{"formula": "MnBa2O4", "sg": "No. 139", "xc": "r²SCAN", "magnetization M [μB per atom]": 0.00}
{"formula": "Ge3P4", "sg": "No. 215", "xc": "r²SCAN", "bulk elastic modulus [GPa]": 64}
{"formula": "ScSr2SbO6", "sg": "No. 14", "xc": "r²SCAN", "crystal elongation from the Wulff construction": 1.01, "flatness of the minimum-surface-energy crystal shape": 1.026, "fraction of the Wulff shape covered by the predominant {hkl} family [%]": 30, "mean surface energy of the equilibrium morphology [J/m²]": 1.40, "energy of formation of a 5 nm nanocrystal [eV/atom]": -2.817, "degree of sphericity of the equilibrium crystal habit": 0.93}
{"formula": "Zn16O15N", "sg": "No. 8", "xc": "B3LYP", "enthalpy of formation [eV/atom]": -1.50}
{"formula": "ZnMg4Se5", "sg": "No. 160", "xc": "r²SCAN", "bulk elastic modulus [GPa]": 52}
{"formula": "CdCa2SrO4", "sg": "No. 166", "xc": "HSE06", "computed band-gap energy [eV]": 4.01}
{"formula": "LiCa4Ag3", "sg": "Pmm2", "xc": "PBEsol", "density [g/cm3]": 3.83, "energy relative to competing phases [meV atom⁻¹]": 24, "electronic DOS g(EF) [per eV per atom]": 0.63}
{"formula": "Rh3BaSi2 (011) surface", "sg": "No. 74", "xc": "r²SCAN", "surface formation energy [J/m²]": 1.38}
{"formula": "La7Cu16ZnO32", "sg": "P1", "case": "(10-1) surface", "xc": "r²SCAN", "surface formation energy [J/m²]": 1.31}
{"formula": "Ba3SeO6 (111) surface", "sg": "No. 12", "xc": "r²SCAN", "remark": "about 1.6 eV less on a face of like energy", "ionisation energy I at the semilocal level [eV]": 5.39, "depth of the conduction band minimum below the vacuum level in semilocal DFT [eV]": 1.94}
{"formula": "La2Sn2O7", "sg": "Fd-3m", "xc": "HSEsol", "magnetization M [μB per atom]": 0.00}
{"formula": "Zn8Te7Se", "sg": "No. 216", "xc": "r²SCAN+rVV10", "modulus of rigidity (G) [GPa]": 26, "E [GPa]": 66}